Calculated properties

A Pt_Pd center (12-fold site) in Pd₇SnP₂ (space group Fmmm) (on 1 of 21 sublattice sites) was studied in SevenNet-l3i5 (machine-learned potential), where its substitution energy equals 0.19 eV.
Within MS-PBEl, a Zr_Ta center in TaRu₃Al₂ (space group P4/mmm) (on 1 of 4 sublattice sites) (remark: doubtful: it includes the strain energy of another functional's geometry) is found to have a substitution energy of 0.21 eV.
Bi substituting for Pt in PtS (space group P42/mmc) (1 in 16) was studied in DFT-PBEsol, where its substitution energy equals 1.21 eV.
Within N12, a W_Mo center in Hf₂MoZn₂ (space group Cmmm) (on 1 of 7 sublattice sites) (remark: doubtful: it includes the strain energy of another functional's geometry) is found to have a substitution energy of 0.33 eV.
Within PET-OMAD-S (machine-learned potential), a Cu_Zn center in Nb₆WZn (space group I4/mmm) (on 1 of 4 sublattice sites) is found to have a substitution energy of 0.32 eV.
Hf substituting for Nb in TiNbGaC (space group P-6m2) (1 in 8) was studied in DFT-HSE06, where its substitution energy equals -0.10 eV.
Within DFT-PBEsol, a Mg_Sn center in Ca₃CoIn₃Sn₂ (space group P6̄2m) (on 1 of 6 sublattice sites) is found to have a substitution energy of 0.94 eV.
A Hg_Ga center (4-fold site) in Sr₂ZnGa₃Al₄ (space group P4̄m2) (on 1 of 12 sublattice sites) was studied in DFT-PBEsol, where its substitution energy equals 0.09 eV.
Within DFT-PBEsol, a S_Cl center in Na₃CrCl₆ (space group P3̄1c) (on 1 of 24 sublattice sites) is found to have a substitution energy of 2.37 eV.
Within DFT (LDA), Pd substituting for Cu in TlCuS (space group P4/nmm) (1 in 8) (remark: doubtful: it includes the strain energy of another functional's geometry) is found to have a substitution energy of 0.05 eV.
Within r2SCAN+SOC, an As_P center in SrRh₂P₂ (space group I4/mmm) (on 1 of 10 sublattice sites) (remark: doubtful: it includes the strain energy of another functional's geometry) is found to have a substitution energy of 0.36 eV.
A Cr_Ir center in D019 MoIr₃ (on 1 of 18 sublattice sites) was studied in r2SCAN+rVV10, where its substitution energy equals 0.28 eV.
Within DFT-HSE06, a Sb_Se center in Ag₂HgSiS₂Se₂ (space group C2) (on 1 of 8 sublattice sites) (remark: doubtful: it includes the strain energy of another functional's geometry) is found to have a substitution energy of 1.70 eV.
Within DFT-HSE06, Bi substituting for Te in a sheet of Te2SeO7 (1 in 8) is found to have a substitution energy of 0.77 eV.
An Al_Mn center in Mg₃MnO₄ (space group Cmmm) (on 1 of 8 sublattice sites) was studied in DFT-HSE06 (remark: doubtful: it includes the strain energy of another functional's geometry), where its substitution energy equals 0.92 eV.
Within DFT-PBEsol, a Mo_V center in Ta₆VRu (space group I4/mmm) (on 1 of 4 sublattice sites) is found to have a substitution energy of -0.54 eV.
Within DFT-HSE06, a Lu_Y center in Y₃AuAl₃Ge₂ (space group P31m) (on 1 of 9 sublattice sites) is found to have a substitution energy of 0.24 eV.
Sn substituting for As (site 5 of 6) in In7As6Sb (space group P1) (1 in 12) was studied in DFT-HSE06, where its substitution energy equals 1.63 eV.
Within DFT-r2SCAN, a Co_Pd center (site 4 of 5) in ScZr₃Pd₁₂ (space group P4/mmm) (on 1 of 24 sublattice sites) is found to have a substitution energy of 1.59 eV.
A Ga_In center in InSbSnS (space group R3m) (on 1 of 8 sublattice sites) was studied in DFT-r2SCAN, where its substitution energy equals 0.19 eV.
Within TM, Cd substituting for Sb in HfPdSb (space group Pnma) (1 in 8) (remark: doubtful: it includes the strain energy of another functional's geometry) is found to have a substitution energy of 1.18 eV.
An Ag_Cu center in CaCu₂Si (space group P6₃/mmc) (on 1 of 16 sublattice sites) was studied in DFT-PBEsol, where its substitution energy equals 0.43 eV.
Within MACE-MPA-0 (machine-learned potential), a Rb_Ba center in Na₃Ba₃SbBi₂ (space group P31m) (on 1 of 9 sublattice sites) is found to have a substitution energy of 1.21 eV.
A C_P center (site 1 of 2) in In₂Al₂NP₃ (space group Pmm2) (on 1 of 12 sublattice sites) was studied in DFT-HSE06 (remark: doubtful: it includes the strain energy of another functional's geometry), where its substitution energy equals 2.88 eV.